DFT results

According to r2SCAN+rVV10, CdSnO2 (Pm, monoclinic) has a calculated largest gap near EF of 0.528 eV and a calculated energy gap between occupied and unoccupied states of 0.528 eV. According to GGA-PBEsol, the (100) surface plane of AgAlO2 (Pna21, orthorhombic) (film thickness 13.4 Å) has a surface energy per unit area of 1.2 J/m². According to B3PW91, Cu2SnSiF12 (P-1, triclinic) has a net magnetization of 0.1 μB/atom. At the PET-OMAD-S (machine-learned potential) level, the (11-20) surface plane of In4PSb3 (R3m, rhombohedral) (film thickness 4.5 Å) shows a surface energy per unit area of 0.4 J/m². At the HSE06+D3(BJ) level, a Br dopant on a Te site in 1T-HfTe2 (P-3m1, trigonal) (1 of 18 replaced) shows a ΔE_sub of -0.6 eV. According to GGA-PBEsol, a Pb dopant on a Ba site in BaUO4 (Pbcm, orthorhombic) (1 of 4 replaced) has a calculated largest gap near EF of 1.949 eV and a calculated energy gap between occupied and unoccupied states of 1.949 eV. According to WC, a Ba dopant on a Cs site (site 2 of 2) in CsFeF4 (P4/nmm, tetragonal) (1 of 4 replaced) (remark: not the ground state; doubtful: the cell's symmetry or starting geometry may have kept it from a lower structure) has a ΔE_sub of -3.4 eV. According to GGA-PBEsol, K2BiSbS2Se2 (Cm, monoclinic) has a cell volume per atom of 28 Å3/atom.